Simulation summary

titanium monosilicide (TiSi) in C2/c by PBEsol -> computed E_gap 0.00 eV [experiment: TiSi (Pnma): band gap = 0 eV (metallic, no gap)]
La1 Mg6 Y1 in P4/mmm by vdW-DF-cx -> computed E_gap 0.00 eV
S3 Se1 Zr2 in Pm by r2SCAN+D3(BJ) -> computed E_gap 0.97 eV
(11-20) Cu3 Ni2 Ru2 surface in R3m, film 6.4 angstroms in thickness by r²SCAN -> computed E_gap 0.00 eV
MoPt2Cu in P4/mmm, (110) surface, 5.8 Å film by r²SCAN -> computed E_gap 0.00 eV
Pb4 S1 Se3 in C2/m by PBEsol -> computed E_gap 0.18 eV
Hf2TaSSe5 in Cm, sheet, 1 layer by HSE06+D3(BJ) -> computed E_gap 0.00 eV
Cu1 Hg1 O2 in C2/m by PBEsol -> computed E_gap 0.00 eV
(101) In4 Mn1 Rh5 surface in P4/mmm, film 12.4 angstroms in thickness by HSE06 -> computed E_gap 0.00 eV
Co1 Mo1 Rh1 Ru1 in Pmm2 by r²SCAN -> computed E_gap 0.00 eV
Al1 Ti8 in I4/mmm by HSE06 -> computed E_gap 0.00 eV
(11-20) Al2 As1 P1 surface in P-6m2, film 9.1 angstroms in thickness by HSE06 -> computed E_gap 1.67 eV
(100) Al2 As2 In3 P3 surface in Imm2, film 6.1 angstroms in thickness by sX-LDA -> computed E_gap 0.64 eV
(110) Al1 N5 Sc2 Y2 surface in C2/m, film 12.1 angstroms in thickness by HISS -> computed E_gap 1.66 eV
(010) double perovskite Sr2LuBiO6 surface, film 5.9 angstroms in thickness by r²SCAN -> computed E_gap 1.40 eV
(010) Cr1 Ru5 surface in Cm, film 5.3 angstroms in thickness by HSE06 -> computed E_gap 0.00 eV